Simulation summary

Within transition-state theory on optB88-vdW//r2SCAN+rVV10 (no better than guessing on published processes), the initial uptake of tetrakis(dimethylamido)titanium after the inhibitor bis(dimethylamino)dimethylsilane (100 Pa; a full layer wherever it stays) on pair of bare Ru(0001) and, as its reference, amorphous SiO$_2$ with 4.1 OH/nm² (P$_{prec}$ = 10 Pa) (remark: r2SCAN+rVV10 missed its lab check on sticking probabilities; first steps on ideal surfaces, not a film's selectivity; one patch of a glass that a learned potential made; the slab has a lower form; this approach missed its lab check on selectivity; uptake on Ru(0001) may be too high; uptake on SiO2 may be too high) is found to have a log10 of the uptake rate on Ru(0001) over that on SiO2 (150 °C) of -11.9, a log10 of the uptake rate on Ru(0001) over that on SiO2 (250 °C) of -10.2 and a log10 of the uptake rate on Ru(0001) over that on SiO2 (350 °C) of -9.1.